DFT results

r2SCAN run on (110)-oriented CuIrS2 surface in #11, 12.2 Å film finished: ionization potential = 5.41 eV